Al$_3$Ni$_2$ (space group P-3m1), vacancy-mediated migration of Fe, substitutional on the Al site, paired with V_Al by PBEsol on r2SCAN geometries (remark: not checked against measurements; activation energies built on it missed their lab check) -> migration barrier (within the (001) plane) 0.95 eV, upper bound on the migration barrier (in all three dimensions) 1.07 eV, top of the highest hop in which the guest moves (above the lowest guest-vacancy pair) 1.07 eV
IrSi (iridium monosilicide) (space group Pnma), vacancy-mediated migration of Ag, replacing iridium, paired with an iridium vacancy, b the shortest and c the longest axis by optB86b-vdW on r2SCAN geometries (remark: not checked against measurements; an upper bound; activation energies built on it missed their lab check) -> migration barrier (along [010]) 2.94 eV, upper bound on the migration barrier (within the (001) plane) 3.19 eV, upper bound on the migration barrier (in all three dimensions) 3.19 eV, top of the highest hop in which the guest moves (above the lowest guest-vacancy pair) 2.41 eV
cubic scandium oxide (space group Ia-3), Sc-vacancy-assisted migration of Sc-site Ca, path: the lowest for long-range travel, charge -4 by r²SCAN (remark: the pair may not be bound; not checked against measurements) -> migration barrier 2.47 eV
Pd2Si (space group P-62m), Re migration by the vacancy mechanism, on Pd's site, paired with a vacancy of Pd by RPBE on r2SCAN geometries (remark: not checked against measurements; activation energies built on it missed their lab check) -> migration barrier (along [001]) 1.40 eV, upper bound on the migration barrier (in all three dimensions) 1.64 eV, top of the highest hop in which the guest moves (above the lowest guest-vacancy pair) 1.40 eV
diffusion of the pair of substitutional Zn and a vacancy on Al sites in bulk L12 Al3Sc by GGA-PBEsol (remark: not checked against measurements) -> migration barrier 1.03 eV
zinc-blende InP (space group F-43m), La migration by the interstitial mechanism, path: the lowest for long-range travel, charge +3 by GGA-PBEsol -> migration barrier 0.88 eV
MoC (molybdenum monocarbide) (space group P-6m2), vacancy-mediated migration of Ir, substitutional on the C site, paired with V_C by optB86b-vdW on r2SCAN geometries (remark: not checked against measurements; an upper bound; activation energies built on it missed their lab check) -> migration barrier (within the (001) plane) 3.16 eV, upper bound on the migration barrier (in all three dimensions) 4.46 eV, top of the highest hop in which the guest moves (above the lowest guest-vacancy pair) 1.48 eV
diffusion of the interstitial O along the coincidence interface of Al3Sc(111) with N-terminated WC-type TaN(0001), 1:4 heterointerface supercell, azimuthal angle 0°, misfit strain of -1.6% and -1.6% accommodated in TaN by r²SCAN (remark: this method missed its lab check; an idealized interface) -> migration barrier (along [10-1]) 1.34 eV, migration barrier (along [-12-1]) 1.34 eV, migration barrier in the easiest direction minus the bulk's 0.75 eV, migration barrier in the easiest direction minus the bulk's, plus the segregation energy -0.44 eV